Calculated properties

ferroelectric LiNbO3 (space group R3c), Cd on Nb's site / DFT (r2SCAN) / closest cadmium–oxygen distance, charge state -2 2.15 Å / Cd dopant offset from the lattice site at q = -2 0.03 Å / closest cadmium–oxygen distance, charge state -3 2.16 Å / Cd dopant offset from the lattice site at q = -3 0.01 Å